{"compound": "silicon (100)-(2×1) surface, dimer dangling bonds each saturated by one H", "system": "reaction Si-H* + VOCl3 → Si-VOCl2* + HCl (ligand exchange on a hydrogen-ended surface), 1.18 nm² surface cell", "method": "r2SCAN+rVV10", "length of the newly formed V-Si bond in the product [Å]": 2.48}